Simulation summary

Formula  Method  Remark  Sc-C distance in the transition state (breaking bond) [Å]  Magnitude of the transition state's imaginary frequency (rigid slab) [cm-1]  Net Bader charge on the adsorbate in the transition state [e]  Zero-point correction to the forward barrier [eV]
reaction ScCpCl* → ScCl* + (Cp)* on Al/Sc-terminated Al3Sc(111)  rev-vdW-DF2  DFT didn't follow the whole path  4.20  67  -0.21  -0.03